bare TiSi2(001) in the C54 phase, MoO2Cl2 adsorbed on a full inhibitor layer of aniline (bound by aniline → C6H6N* + H*; 4.5 per nm²), less one molecule per cell,, 1.57 nm² supercell; r²SCAN+rVV10 (remark: a ligand has nearly transferred in the adsorbed state; the slab has a lower form); nearest-neighbor distance from the molecule's Mo to surface Si 2.65 Å; nearest-neighbor distance from the molecule's O to surface Si 1.66 Å; vertical position of the precursor's Mo atom relative to the topmost non-hydrogen atom of the unperturbed layer, positive above -3.4 Å; total Bader charge of the adsorbed molecule -1.67 e